crystal	space group	case	theory	remark	result
Ti2Te	C2/m	-	r2SCAN	-	density of states at the Fermi level with spin-orbit coupling 0.62 per eV per atom
orthorhombic Sr2Si	-	P-for-Si substitution, defect formation energy minimized over growth conditions	r2SCAN with HSE06 band edges	further charges may be stable	formation energy at the VBM for charge state +1 -0.48 eV; formation energy at the VBM for charge state 0 0.33 eV